crystal; case; functional; remark; mean ICOHP of the intact back bonds to Hf before the modification (surface O bonded to 1 H of the added atoms) [eV]; mean ICOHP of the intact back bonds to Hf after the modification (surface O bonded to 1 H of the added atoms) [eV]
a rearranged form of bare monoclinic HfO2(001), after adsorbing 11.4 HCl per nm²; 1.05 nm² cell; r2SCAN+rVV10; "a rebuilt layer, which a real surface needn't reach; from a provisional projection"; -5.83; -4.48